Simulation summary

PBE+D3(BJ) gives wurtzite AlN in P6₃mc (uniaxial strain ε = +2% along [112̄0]) a directionally averaged hole effective mass (harmonic mean) of 0.660 m0.

GGA-PBEsol predicts that D022 Al₃Ti has an electronic DOS in a window of about ±0.2 eV centered on the Fermi energy of 0.436 states/eV per atom, an average vF of 4.599 10⁵ m/s, a direction-averaged Drude plasma frequency of 4.250 eV, a ħω_p,ab of 4.363 eV, a bare c-axis plasma frequency ωp,c of 4.015 eV and a direction-averaged resistivity scaling figure of merit (ρ0λ) of 14.25 10⁻¹⁶ Ω m².